Calculated properties

Crystal & Case & Method & Remark & Result \\
\hline
the reaction CoCp(CO)2* → CoCp(CO)* + CO* on Si-terminated CoSi2(111) precovered with 6.1 Co per nm² & 1.49 nm² cell & harmonic transition-state theory on r2SCAN+rVV10//rev-vdW-DF2 & the same calculation in rev-vdW-DF2 missed its lab check on clean surfaces' barriers; may include the slab's own magnetism; may be too fast, as any rise to the separated fragments isn't counted & log10 of the reactive sticking coefficient at 300 °C 0.0 \\
reaction Ir(MeCp)(chd)* → Ir(cyclo[C(CH2)CHCHCHCH])(chd)* + H* on Ir(100) & chd: 1,3-cyclohexadiene & harmonic transition-state theory on rev-vdW-DF2 & this method missed its lab check on barriers & log10 of the reactive sticking coefficient at 300 °C 0.0 \\
reaction Ni(Me-amd)2* → Ni(Me-amd)* + Me-amd* on Al/Ni-terminated NiAl(110) precovered with 7.3 CH3 per nm² & 1.64 nm² cell, Me-amd: N,N'-dimethylacetamidinate & harmonic transition-state theory on r2SCAN+rVV10//rev-vdW-DF2 & the same calculation in rev-vdW-DF2 missed its lab check on clean surfaces' barriers; any barrier to entering the layer is left out; may be too fast, as any rise to the separated fragments isn't counted & log10 of the reactive sticking coefficient at 300 °C, neglecting site blocking by the layer -0.3 \\
the reaction CH3CH2I* → CH2CH2I* + H* on Mo(110) precovered with 1.8 CH2CHCHCH2 per nm² & 1.12 nm² cell & harmonic transition-state theory on rev-vdW-DF2 & this method missed its lab check on clean surfaces' barriers; the layer has a lower arrangement that the search missed; any barrier to entering the layer is left out; the saddle is mainly another motion than the bond's breaking; further bonds break past the saddle & log10 of the reactive sticking coefficient at 300 °C, neglecting site blocking by the layer 0.0 \\
reaction Si2H6* → 2 SiH3* on Ru(10-15) precovered with 2.4 Me-amd per nm² & 1.69 nm² cell, Me-amd: N,N'-dimethylacetamidinate & harmonic transition-state theory on r2SCAN+rVV10//rev-vdW-DF2 & the same calculation in rev-vdW-DF2 missed its lab check on clean surfaces' barriers; the barrier may be far too high, as the path may not begin at the reactant's lowest pose; any barrier to entering the layer is left out; only an estimate, as no saddle converged & log10 of the reactive sticking coefficient at 300 °C, neglecting site blocking by the layer 0.0 \\
reaction SiH3N(CH3)2* → N(CH3)2* + SiH3* on Ru/Si-terminated CsCl-type RuSi(110) precovered with 4.1 N(CH3)2 per nm² & surface cell area 0.97 nm² & harmonic transition-state theory on optB88-vdW//rev-vdW-DF2 & the same calculation in rev-vdW-DF2 missed its lab check on clean surfaces' barriers; the saddle has no imaginary mode on a rigid slab; the surface itself rearranges; the layer rearranges into a higher form than its reference, and a lower one may exist; may be too fast, as any rise to the separated fragments isn't counted; further bonds break past the saddle & log10 of the reactive sticking coefficient at 300 °C, neglecting site blocking by the layer -13.5 \\
surface reaction RhH(PF$_{3}$)$_{4}$(ads) → RhH(PF$_{3}$)$_{3}$(ads) + PF$_{3}$(ads) on CO-covered Rh(111) (5.7 CO per nm²) & surface cell area 1.57 nm² & harmonic transition-state theory on RPBE//rev-vdW-DF2 & any barrier to entering the layer is left out; may be too fast, as any rise to the separated fragments isn't counted & log10 of the reactive sticking coefficient at 300 °C, neglecting site blocking by the layer -28.0 \\
reaction SiH3N(CH3)2* → N(CH3)2* + SiH3* on Si-terminated PtSi(011) (axes b < a < c) precovered with 3.8 N(CH3)2 per nm² & surface cell area 1.58 nm² & harmonic transition-state theory on optB88-vdW//rev-vdW-DF2 & the same calculation in rev-vdW-DF2 missed its lab check on clean surfaces' barriers; any barrier to entering the layer is left out; may be too fast, as any rise to the separated fragments isn't counted & log10 of the reactive sticking coefficient at 300 °C, neglecting site blocking by the layer -6.8 \\
reaction Ni(iPr-dad)2* → Ni(CH3CH(CH3)NCHCHNC(CH3)CH3)(iPr-dad)* + H* on Ni/Si-terminated NiSi(111) precovered with 3.9 Cl per nm² & 1.54 nm² cell, iPr-dad: 1,4-diisopropyl-1,4-diazabutadiene & harmonic transition-state theory on r2SCAN+rVV10//rev-vdW-DF2 & the same calculation in rev-vdW-DF2 missed its lab check on clean surfaces' barriers; the layer rearranges into a higher form than its reference, and a lower one may exist; the search may have missed a lower arrangement of the layer; any barrier to entering the layer is left out; may be too fast, as any rise to the separated fragments isn't counted & log10 of the reactive sticking coefficient at 300 °C, neglecting site blocking by the layer 0.0 \\
fragmentation of surface-bound Co(CH$_{2}$CHCH$_{2}$)(CO)$_{3}$ into surface-bound Co(CO)$_{3}$ and CH$_{2}$CHCH$_{2}$ on CoSi(100) with Co/Si termination and a pre-existing Si adlayer of 14.1 atoms nm⁻² & surface cell area 1.56 nm² & harmonic transition-state theory on rev-vdW-DF2 & this method missed its lab check on clean surfaces' barriers; the barrier may be far too high, as the path may not begin at the reactant's lowest pose; the surface itself rearranges; DFT didn't follow the whole path; may be too fast, as any rise to the separated fragments isn't counted & log10 of the reactive sticking coefficient at 300 °C -6.9 \\
NbF$_{5}$(ads) → NbF$_{4}$(ads) + F(ads) on Si-terminated NbSi$_{2}$(10-12), CH$_{3}$-precovered at 6.5 nm⁻² & surface cell area 1.53 nm² & harmonic transition-state theory on optB88-vdW//rev-vdW-DF2 & the same calculation in rev-vdW-DF2 missed its lab check on clean surfaces' barriers; the surface itself rearranges; the layer rearranges into a higher form than its reference, and a lower one may exist; may include a further rebuilding of the surface; only an estimate, as no saddle converged; may be too fast, as any rise to the separated fragments isn't counted & log10 of the reactive sticking coefficient at 300 °C, neglecting site blocking by the layer -9.4 \\
reaction Cu(hfac)(cod)* → Cu(cyclo[CH2CH2CHCHCH2CHCHCH])(hfac)* + H* on Al-terminated θ-CuAl2(001) precovered with 21.9 Cu per nm² & 1.83 nm² cell, cod: 1,5-cyclooctadiene, hfac: hexafluoroacetylacetonate & harmonic transition-state theory on optB88-vdW//rev-vdW-DF2 & the same calculation in rev-vdW-DF2 missed its lab check on clean surfaces' barriers; the barrier may be far too high, as the path may not begin at the reactant's lowest pose; counts from the reactant's rearranged layer; the top may be too high, as its layer is in a higher form than the reactant's; the layer is metastable; may be too fast, as any rise to the separated fragments isn't counted & log10 of the reactive sticking coefficient at 300 °C 0.0 \\